Computed values

| crystal | space group | system | functional | remark | result |
|---|---|---|---|---|---|
| AlSb | F4̄3m | pure shear stress on the (111) plane in the [1̄1̄2] direction | r²SCAN | not checked against measurements | engineering shear strain at the peak stress 28 % |
| Al₃Ti | I4/mmm | free-standing [110] nanowire (d = 0.86 nm), D0_22, 20-atom repeat unit (Al₁₅Ti₅) | RPBE on rescaled r2SCAN geometries | this method missed its lab check on elements' work functions | work function 3.89 eV |
| HfZrO4 | Cmmm | Rh on Hf's site | HSE | less sure for a partly filled d or f shell; the host's gap may be too narrow | transition level above valence band (-2/-3) 4.36 eV; transition level below conduction band (-2/-3) 1.00 eV |
| rock-salt MgO | - | B–vacancy complex (B_Mg–Vac_O), charge +2, spin 1/2, about Cs symmetry, nucleus: O with 6 Mg at 2.05 to 2.12 Å, 2.1 Å from the atom with the most spin, mean of 2 alike | HSE | - | principal ¹⁷O hyperfine value (smallest in size) -17.1 MHz; principal ¹⁷O hyperfine value (middle in size) -17.1 MHz; principal ¹⁷O hyperfine value (largest in size) -27.9 MHz; core-polarization part of the isotropic ¹⁷O hyperfine coupling 2.52 MHz |
| initially clean Al(110) surface with F at a coverage of 4.4 × 10¹⁴ cm⁻² | - | recoil ejection of F from the surface, outermost F atom with 1 F-Al bond to the surface, 8.506 eV recoil along the outward surface normal, 0.90 nm² cell, 0 K, single trajectory | r2SCAN molecular dynamics | - | force pulling the F back (at 6.01 fs) 4.37 eV/Å; force pulling the F back (at 13.02 fs) 3.76 eV/Å; force pulling the F back (at 20.02 fs) 2.91 eV/Å; force pulling the F back (at 30.24 fs) 1.46 eV/Å; force pulling the F back (at 42.34 fs) 0.75 eV/Å; force pulling the F back (at 55.81 fs) 0.16 eV/Å |
| bare Ir(111) | - | ordered monolayer of the phosphonic acid C6H2F5O3P (R-PO(OH)2 → RPO3H* + ½ H2, R = pentafluorophenyl), 2.62 molecules per nm², 1 per cell | rev-vdW-DF2 | - | mean number of bonds to the surface 2 per molecule; mean bond length from the molecule's O to the surface's Ir 2.18 Å |
| baddeleyite-type HfO₂ | - | Ti–Zr complex (Ti_Hf–Zr_Hf), charge -2, spin 1, about C1 symmetry, nucleus: Hf with 7 O at 2.05 to 2.25 Å, 4.02 Å from the atom with the most spin | PBEsol on HSE06 geometries | hardly checked against measurements for such a metal; the isotropic part lacks core polarization | isotropic ¹⁷⁷Hf hyperfine coupling a 3.33 MHz; axial ¹⁷⁷Hf hyperfine coupling b (A∥ = a + 2b) 0.22 MHz |
| SiO₂(0001) (α-quartz, 9.7 geminal SiOH/nm²) | - | etch step (*O)SiF3 + CH3F(g) → *OCH3 + SiF4(g) (CH3F breaking the last Si-O back bond; once the site has reacted with 1 HF), 1.44 nm² supercell | rev-vdW-DF2//r2SCAN+rVV10 | not checked against measurements; a better way to the gas may need less; other bonds change too | desorption energy of the gaseous product 0.22 eV |
| rutile GeO₂:Sb (P42/mnm) with Sb_Ge on 2.08% of Ge sites, 7.5×10²⁰ cm⁻³ | - | without spin-orbit coupling, periodic arrangement of neutral dopant atoms, undoped bulk r2SCAN cell dimensions | LAK on r2SCAN geometries | the same calculation in HSE06 missed its lab check | calculated change in the band gap on doping (between the host-like band edges) -0.032 eV |
| gaseous FeI(CO)2 | - | name: dicarbonyliodoiron | G0W0@ωB97X-D3(BJ)//ωB97X-D3(BJ) | not checked against measurements | binding energy of occupied level 7 (counted from the highest, with levels of like energy grouped) 10.1 eV; binding energy of occupied level 8 (counted from the highest, with levels of like energy grouped) 10.4 eV; binding energy of occupied level 9 (counted from the highest, with levels of like energy grouped) 10.5 eV; binding energy of occupied level 10 (counted from the highest, with levels of like energy grouped) 10.9 eV; binding energy of occupied level 11 (counted from the highest, with levels of like energy grouped) 11.3 eV; binding energy of occupied level 12 (counted from the highest, with levels of like energy grouped) 11.6 eV |
| aqueous reaction HF + H16GeOSi9 (SMILES [OH][Ge]12[SiH2][SiH]3[SiH2][SiH]([SiH2][SiH]([SiH2]3)[SiH2]1)[SiH2]2) → H17FGeOSi9 (SMILES [OH][Ge]1([F])[SiH2][SiH]2[SiH2][SiH]([SiH3])[SiH2][SiH]([SiH2]2)[SiH2]1) | - | 1 M undissociated species in pure water, implicit solvent only | ωB97M-V/SMD//B3LYP-D4 | checked against only a few measurements; the continuum hydrates HF too weakly | Gibbs energy of reaction at 25 °C -18.0 kJ/mol; electronic energy of reaction -45.4 kJ/mol |
| planar-constrained hexagonal h-ZnO with 8.33% of the cations replaced by Ca | - | ε_xx = ε_yy = -1% referred to the wurtzite phase's (0001) plane, one SQS realization, Zn₄₄Ca₄O₄₈ | HSE06 on r2SCAN+rVV10 geometries | not checked against measurements | energy relative to the wurtzite film 330.2 meV per formula unit |
| shorted capacitor of tetragonal (P42/nmc) HfO2 (100) between O-ended RuO2(100) electrodes | - | 8 cation planes thick, clamped to the polar phase's lattice, pseudocubic indices, fourfold axis in the plane along the polar phase's long axis, rutile RuO2 strained to fit the film, abrupt single-domain model, planes counted from an interface, mean of both sides | r2SCAN+rVV10 | not checked against measurements; the film's middle turned polar; an electrode reconstructed | mean cation Bader charge in cation plane 1 2.63 e; mean cation Bader charge in cation plane 2 2.65 e; mean cation Bader charge in cation plane 3 2.65 e; mean cation Bader charge in cation plane 4 2.65 e |
| Ir(001)/P4mm-PbZr₀.₅Ti₀.₅O₃(001)/Ir(001) junction in short circuit | - | cation-plane thickness 17, (Zr,Ti)O₂ terminations, ordered Zr-Ti alloy, fcc iridium electrodes strained to the film, idealized abrupt single-domain model | LDA on r2SCAN+rVV10 geometries | not checked against measurements; carriers spilled into the film in r2SCAN+rVV10, so barriers and fields reflect a pinned band edge, not the interface | out-of-plane electric field in the film (negative if it opposes the polarization) -3.1 MV/cm |
| clean W(100) surface after uptake of 30.0 F atoms/nm² | - | reaction F(g) → F(surface), surface unit cell of 0.80 nm² | r2SCAN+rVV10 | this method missed its lab check; a rebuilt layer, which a real surface needn't reach; r2SCAN+rVV10's magnetism here may be an artefact | mean reaction energy (from zero up to this coverage) -4.70 eV |
| dissociation of adsorbed SiH₂I₂ into adsorbed SiH₂I and adsorbed I on the Si-terminated (011) surface of MnP-type RhSi (b < a < c setting) precovered with 8.8 Cl per nm² | - | 1.58 nm² surface supercell | harmonic transition-state theory on optB88-vdW//rev-vdW-DF2 | the same calculation in rev-vdW-DF2 missed its lab check on clean surfaces' barriers; a lower path may have been missed | log10 of the forward rate constant in s⁻¹ (200 °C) 3.9; log10 of the forward rate constant in s⁻¹ (300 °C) 5.5; log10 of the forward rate constant in s⁻¹ (400 °C) 6.6; log10 of the backward rate constant in s⁻¹ (300 °C, per site at unit coverages) -1.6 |
| adsorbed AlClF₂ on Al-terminated NiAl(100) | - | - | detailed balance with unit sticking on optB88-vdW//rev-vdW-DF2 | the same calculation in rev-vdW-DF2 missed its lab check on binding energies | log10 of the desorption rate constant in s⁻¹ (200 °C) -12.0; log10 of the desorption rate constant in s⁻¹ (300 °C) -7.0; log10 of the desorption rate constant in s⁻¹ (400 °C) -3.5 |
| diamond cubic Si | Fd3̄m | As–Se complex (As_Si–Se_Si), charge 0, spin 1/2, about C3v symmetry, nucleus: Se with 3 Si at 2.41 Å, part of the defect, 2.41 Å from the atom with the most spin | HSE | probably depends on the cell's size | net spin on the atom (in its Voronoi cell) 0.022 electrons; net s spin on the atom (in its PAW sphere) 0.029 electrons; net p spin on the atom (in its PAW sphere) -0.014 electrons; net d spin on the atom (in its PAW sphere) 0.003 electrons |
| (1̄11) facet of monoclinic ZrO₂, bare before replacement of O by 2 Cl at 3.0 nm⁻² | - | recoil ejection of ZrCl from the surface, collective outward-normal kick to ZrCl including bridging ligands, 4 Zr-O, 1 Zr-Cl and 1 Cl-Zr surface bonds, Zr 2.35 Å below the highest atom, 1.33 nm² cell, 0 K | r2SCAN+rVV10 on r2SCAN geometries | not checked against measurements | frozen-atom removal energy (to take neutral ZrCl far away with every atom frozen) 19.27 eV |
| diamond-cubic Ge | Fd-3m | Nb on Ge's site, in its lowest form at each charge | HSE | - | change in formation energy at a hydrostatic volume change of -1.5% (charge 0) 66 meV; change in formation energy at a hydrostatic volume change of +1.5% (charge 0) -63 meV; change in formation energy at -2% biaxial strain in the (001) plane in the most favourable orientation (charge 0) 24 meV; change in formation energy at -1% strain under uniaxial stress along [110] in the most favourable orientation (charge 0) 7 meV; change in formation energy at +1% strain under uniaxial stress along [110] in the most favourable orientation (charge 0) -38 meV |
| oxygen vacancy (V_O) close to the interface between amorphous La₂O₃ and amorphous HfO₂ | - | 1.3 Å from interface 1 in a-HfO₂, coordinated by 3 Hf and 1 La | HSE | one site in one model; a metastable level; a nearby site is lower; a lower state of another sort isn't counted; includes a wider rearrangement of the stack; this method missed its lab check | transition level above valence band of amorphous La2O3 (+1/0) 3.41 eV; transition level below conduction band of amorphous La2O3 (+1/0) 1.31 eV; transition level above valence band of amorphous HfO2 (+1/0) 4.09 eV; transition level below conduction band of amorphous HfO2 (+1/0) 1.46 eV |
| gas-phase dissociative ionization e⁻ + V(NtBu)Br3 → VBr3⁺ + NtBu + 2 e⁻ | - | - | B2GP-PLYP-D3(BJ)//ωB97X-D3(BJ) | not checked against measurements; the double hybrid and the other functionals disagree | thermochemical threshold energy at 0 K 13.79 eV |
| 4H-SiC | - | Mg–P complex (Mg_Si–P_Si), polytype 4H, defect charge -1, Si position with 4-fold C coordination at 1.88-1.89 Å | r²SCAN | such values missed their lab check | initial-state C 1s binding-energy shift from the perfect crystal (one atom 1.2 Å from the defect's centre) -0.75 eV; initial-state C 1s binding-energy shift from the perfect crystal (mean over 2 atoms 2.4 Å from the defect's centre) 0.46 eV; initial-state C 1s binding-energy shift from the perfect crystal (one atom 2.6 Å from the defect's centre, the lower in value of 2 sorts there) -1.66 eV; initial-state C 1s binding-energy shift from the perfect crystal (one atom 2.6 Å from the defect's centre, the higher in value of 2 sorts there) -1.56 eV; initial-state Si 2p binding-energy shift from the perfect crystal (mean over 2 atoms 2.6 Å from the defect's centre) -0.40 eV; initial-state C 1s binding-energy shift from the perfect crystal (one atom 3.2 Å from the defect's centre) 0.37 eV |
| reaction Si₃H₈* → SiH₃SiHSiH₃* + H* on Si-terminated NbSi₂(101̄2) precovered with 7.8 CH₃ per nm² | - | 1.53 nm² surface supercell | harmonic transition-state theory on rev-vdW-DF2 | this method missed its lab check on clean surfaces' barriers; the surface itself rearranges; it may split as it lands; the barrier may be too high, as the path starts above the reactants' lowest state; the layer rearranges into a higher form than its reference, and a lower one may exist; may include a further rebuilding of the surface | log10 of the forward rate constant in s⁻¹ (200 °C) -4.6; log10 of the forward rate constant in s⁻¹ (300 °C) -2.0; log10 of the forward rate constant in s⁻¹ (400 °C) -0.2 |
| interface-adjacent H interstitial in the HfO₂/GaN(0001) heterostructure | - | 1.2 Å into the GaN from interface 1, the Ga face, (0001), of GaN against HfO2, bonded to 1 N at charge +1, bonded to 1 Ga + 1 Hf at charge -1 | HSE | one site in one model; includes a wider rearrangement of the stack; the H stays a proton, with its electrons on the stack's own atoms; its depth differs with its charge; this method missed its lab check | effective correlation energy U (charge 0) -1.53 eV |
| amorphous 1:1:2 indium-gallium-zinc oxide | - | O atom (bonded to 2 In and 1 Zn; to 3 In without the defect; 2.96 Å from the defect) at interstitial H (charge -1; as H on metal; nearest metals Zn at 1.6 Å, Ga at 1.8 Å, Zn at 2.9 Å, Ga at 3.0 Å and Ga at 3.3 Å) | r²SCAN | not checked against measurements; a learned potential made the glass; usually not the lowest form at this charge; includes a lasting rearrangement of the glass; without the cell's charged background, about 0.2 eV higher per unit of positive charge; with the core hole its sign may differ | initial-state O 1s binding-energy shift (relative to its element's mean in the defect-free film) -0.94 eV; initial-state O 1s binding-energy shift (relative to the same atom without the defect) -0.57 eV |
| added bromine atom in amorphous Ti₃₇Al₂₇C₃₆ | - | in one cell, at the highest saddle of the easiest endless path, with nearby atoms Al 2.35, Ti 2.44, Al 2.60, Ti 2.64, Al 2.69 Å away, without zero-point energy | r²SCAN | not checked against measurements; a most stable site has a host atom moved to another place, and a lower one may have been missed; for H in metallic glasses such barriers are mostly above the measured ones; a learned potential made the glass | activation energy of diffusion 4.29 eV |
| Y-substituted m-phase HfO₂ (P21/c) with an Y cation fraction of 6.25% and a compensating O-vacancy fraction of 1.56% | - | +2% biaxial strain relative to the polar phase's (111) plane, lowest-energy orientation for this phase, one Hf₃₀Y₂O₆₃ SQS cell | r²SCAN | not checked against measurements | energy relative to the polar Pca21 film -11.0 meV per formula unit |
| zircon (ZrSiO₄) | - | La–N complex (La_Zr–N_O), charge +1, spin 1/2, about C1 symmetry, nucleus: O with 1 Si at 1.60 Å and 2 Zr at 2.12 to 2.50 Å, 2.28 Å from the atom with the most spin | PBEsol on HSE06 geometries | a lower, rearranged state exists | isotropic ¹⁷O hyperfine coupling a -20.3 MHz; axial ¹⁷O hyperfine coupling b (A∥ = a + 2b) -21.2 MHz; quadrupole coupling eQVzz/h of ¹⁷O 3.36 MHz; net spin on the atom (in its Voronoi cell) 0.129 electrons |
| gaseous Al(OMe)2 | - | name: dimethoxoaluminium | G0W0@ωB97X-D3(BJ)//ωB97X-D3(BJ) | not checked against measurements | binding energy of occupied level 7 (counted from the highest, with levels of like energy grouped) 15.5 eV; binding energy of occupied level 8 (counted from the highest, with levels of like energy grouped) 15.8 eV; binding energy of occupied level 9 (counted from the highest, with levels of like energy grouped) 15.9 eV; binding energy of occupied level 10 (counted from the highest, with levels of like energy grouped) 16.5 eV; binding energy of occupied level 11 (counted from the highest, with levels of like energy grouped) 22.2 eV; binding energy of occupied level 12 (counted from the highest, with levels of like energy grouped) 30.4 eV |
| In dangling bond (backed by two As and two O) with added OH near the interface of Al2O3 on In-terminated InAs(001) | - | d = 1.0 Å into InAs, measured from interface 1 (Al₂O₃ on the upper, cation-terminated (001) face of InAs) | HSE | one site in one model; the site was built around H, so may be tight; a lower structure may be missing; the passivant also bonds to other atoms; not checked against measurements | passivation reaction energy (negative if exothermic) exchanging atoms with O2 molecules and H2 molecules (Fermi level at mid-gap of InAs) -1.44 eV; passivation reaction energy (negative if exothermic) from H2O, releasing 1/2 H2 (Fermi level at mid-gap of InAs) 1.17 eV |
| Pca2₁ HfO₂ with 6.25% La on cation sites and compensating vacancies on 1.56% of O sites, dopants filling adjacent cation planes perpendicular to the b axis in turn | - | zero stress, Hf₃₀La₂O₆₃ supercell, single domain, axis 1 ∥ long axis, axis 3 ∥ P (fluorite reference) | DFT-LDA | not checked against measurements | elastic constant C11 385 GPa; elastic constant C22 387 GPa; elastic constant C33 370 GPa; elastic constant C23 135 GPa; elastic constant C13 119 GPa; elastic constant C12 157 GPa |